DFT results

DFT-PBEsol run on boundary diffusion of Ti along the commensurate (coincidence) Rh(111)/3C-SiC(111) interface, Si termination, 4:3 coincidence cell, rotation angle 30°, SiC strained by 0.7% and 0.7% (remark: the same calculation in r2SCAN missed its lab check; an idealized interface) finished: Ti_Rh–V_Rh pair migration barrier along [-101] = 1.97 eV, Ti_Rh–V_Rh pair migration barrier along [1-21] = 1.97 eV